Computed values

When an N atom (in C8H24N4Ta; bonded to 2 C and Ta; one of 3 alike) of the adsorbed product of the step O-H* + Ta(NMe2)5 → O-Ta(NMe2)4* + HNMe2 on hydroxylated m-HfO2(-111) with terminal and bridging OH coverages of 2.3 and 2.3 nm⁻² (coverage 0.76 per nm²) is calculated with HSE06 ΔSCF on r²SCAN+rVV10 geometries (remark: its lab check passed, but had no case like this; the product may have lower forms), the N 1s binding energy (referenced to the vacuum level of the adsorbate-free surface, calibrated to one measured line) is 403.03 eV.
When a surface N atom (bonded to 3 Ga, and to Ta of the adsorbate; 0.1 Å above the adsorbate-free surface's top heavy atom; one of 2 alike) beside intact adsorbed TaCl5 on bare GaN(10-10) surface (coverage 1.01 per nm²) is calculated with HSE06 ΔSCF on r²SCAN+rVV10 geometries (remark: its lab check passed, but had no case like this; partly dissociated, with a bond stretched by over 18%), the N 1s binding energy (referenced to the vacuum level of the adsorbate-free surface, calibrated to one measured line) is 402.11 eV and the N 1s CLS relative to the substrate component is 0.32 eV.
When an N atom (in C9H17N2Zr; bonded to 2 C and Zr; one of 2 alike) of the adsorbed product of the step Si-H* + ZrCp(NMe2)3 → Si-Zr(C5H5)(NMe2)2* + HNMe2 on Si(100)-(2×1), with one H on each dimer atom (coverage 0.85 per nm²) is calculated with r²SCAN ΔSCF on r²SCAN+rVV10 geometries (remark: its lab check passed, but had no case like this; the product may have lower forms), the N 1s binding energy (referenced to the vacuum level of the adsorbate-free surface, calibrated to one measured line) is 402.74 eV.
We ran HSE06 ΔSCF on r²SCAN+rVV10 geometries on an N atom (in C6H18N3Ta; bonded to 2 C and Ta; one of 3 alike) of the adsorbed product of the step O-Ta(NMe2)4* + H → O-Ta(NMe2)3* + HNMe2 (earlier: Ta(NMe2)5 binds at O-H and loses NMe2 as HNMe2) on silanol-terminated SiO2 (α-cristobalite, (101) face) with 4.9 single ≡Si–OH sites per nm² (coverage 0.61 per nm²) (remark: its lab check passed, but had no case like this; the product may have lower forms) and found that its N 1s binding energy (referenced to the vacuum level of the adsorbate-free surface, calibrated to one measured line) is 403.79 eV.
When a surface N atom (bonded to 2 H and Si, and to Ni of the adsorbate; donating an H bond to N; level with the adsorbate-free surface's top heavy atom) beside the adsorbed product of the step Ni(CO)4 → Ni(CO)3* + CO on β-Si3N4(0001) with 6.0 NH2 and 6.0 NH per nm² (coverage 0.67 per nm²) is calculated with HSE06 ΔSCF on r²SCAN+rVV10 geometries (remark: its lab check passed, but had no case like this; the product may have lower forms), the N 1s binding energy (referenced to the vacuum level of the adsorbate-free surface, calibrated to one measured line) is 402.42 eV and the N 1s CLS relative to the substrate component is 1.99 eV.
When an N atom (in C4H12HfN2; bonded to 2 C and Hf) of the adsorbed product of the step Hf(NMe2)3* → Hf(NMe2)2* + NMe2* (earlier: Hf(NMe2)4 dissociates at its bond to NMe2) on bare amorphous InGaZnO4 (coverage 0.86 per nm²) is calculated with HSE06 ΔSCF on r²SCAN+rVV10 geometries (remark: its lab check passed, but had no case like this; one small patch, and a learned potential made the glass; the product may have lower forms), the N 1s binding energy (referenced to the vacuum level of the adsorbate-free surface, calibrated to one measured line) is 403.16 eV.
When an N atom (in C7H12NZr; bonded to 2 C and Zr, and to Zr of the surface) of the adsorbed product of the step O-Zr(C5H5)(NMe2)2* → O-ZrH(C5H5)(NMe2)* + MeN=CH2 (earlier: ZrCp(NMe2)3 binds at O-H and loses NMe2 as HNMe2) on hydroxylated (-111) surface of monoclinic ZrO2 with 4.5 bridging OH groups per nm² (coverage 0.75 per nm²) is calculated with PBEsol ΔSCF on r²SCAN+rVV10 geometries (remark: its lab check passed, but had no case like this; the product may have lower forms), the N 1s binding energy (referenced to the vacuum level of the adsorbate-free surface, calibrated to one measured line) is 402.75 eV.
When a surface N atom (bonded to H and 3 Ti, and to Al of the adsorbate; 0.2 Å above the adsorbate-free surface's top heavy atom) beside the adsorbed product of the step N-H* + AlMe2(OiPr) → N-AlMe(OiPr)* + CH4 on TiN(111), with a full layer of NH in the places of the next N (coverage 1.08 per nm²) is calculated with RPBE ΔSCF on r²SCAN+rVV10 geometries (remark: its lab check passed, but had no case like this; an idealized termination; the product may have lower forms), the BE(N 1s) relative to the Fermi edge with single-line experimental calibration is 397.11 eV and the N 1s CLS relative to the substrate component is -0.11 eV.
When a surface N atom (bonded to 2 H and Al, and to B of the adsorbate; donating 2 H bonds to N; 0.1 Å above the adsorbate-free surface's top heavy atom) beside intact adsorbed BCl3 on AlN (10-10) face with all top aluminum sites singly occupied by NH2 and all top nitrogen sites singly occupied by hydrogen (coverage 1.08 per nm²) is calculated with PBEsol ΔSCF on r²SCAN+rVV10 geometries (remark: its lab check passed, but had no case like this), the N 1s binding energy (referenced to the vacuum level of the adsorbate-free surface, calibrated to one measured line) is 403.63 eV and the N 1s CLS relative to the substrate component is 2.69 eV.
When an N atom (bonded to H and 2 C, and to Ta of the surface) of intact adsorbed pyrrole on bare, distorted (100) surface of cubic TaN (coverage 0.65 per nm²) is calculated with PBEsol ΔSCF on r²SCAN+rVV10 geometries (remark: its lab check passed, but had no case like this; the thin slab distorts; the surface is metastable, as it has a lower form; the slab is probably too thin, so it may be 0.4 eV off), the BE(N 1s) relative to the Fermi edge with single-line experimental calibration is 400.08 eV and the N 1s CLS relative to the substrate component is 1.44 eV.
When an N atom (bonded to 2 C and Zr, and to Si of the surface; one of 2 alike) of intact adsorbed Zr(NEtMe)4 on bare NiSi (010) substrate (Pnma axes, b < a, c) (coverage 0.44 per nm²) is calculated with RPBE ΔSCF on r²SCAN+rVV10 geometries (remark: its lab check passed, but had no case like this; the thin slab distorts; the surface is metastable, as it has a lower form; partly dissociated, with a bond stretched by over 18%), the BE(N 1s) relative to the Fermi edge with single-line experimental calibration is 398.89 eV.
We ran r²SCAN ΔSCF on r²SCAN+rVV10 geometries on an N atom (in C4H12GaN2; bonded to 2 C and Ga) of the adsorbed product of the step O-H* + Ga(NMe2)3 → O-Ga(NMe2)2* + HNMe2 on hydroxylated wurtzite ZnO(0001) surface with 5.6 OH per nm² in bridge sites (coverage 0.92 per nm²) (remark: its lab check passed, but had no case like this; the slab has an unscreened polarization field; the slab's own field lowers the top's lines by roughly 0.2 eV against the substrate's; the product may have lower forms) and found that its N 1s binding energy (referenced to the vacuum level of the adsorbate-free surface, calibrated to one measured line) is 400.72 eV.
We ran PBEsol ΔSCF on r²SCAN+rVV10 geometries on an N atom (bonded to 2 C, and to Ta of the surface) of intact adsorbed pyridine on amorphous Ta2O5 with 4.7 OH per nm² (coverage 0.79 per nm²) (remark: its lab check passed, but had no case like this; one small patch, and a learned potential made the glass; the surface is metastable, as it has a lower form) and found that its N 1s binding energy (referenced to the vacuum level of the adsorbate-free surface, calibrated to one measured line) is 404.44 eV.
When an N atom (bonded to 4 Ti at 1.95 to 2.08 Å; 2.2 Å from the defect's centre; in the electrode's outer plane) at a Ti vacancy (in the electrode's outer plane) in a stack of amorphous SiO2 film with TiN(001) top and bottom electrodes and 1.7 × 10¹⁴ cm⁻² of extra oxygen is calculated with r²SCAN ΔSCF (remark: atoms' shifts narrowly missed their lab check; one small model of the interface), the N 1s XPS peak position in binding energy (EF = 0, calibrated to one measured peak) is 396.12 eV and the N 1s core-level shift relative to the mean binding energy inside the defect-free electrode is -1.11 eV.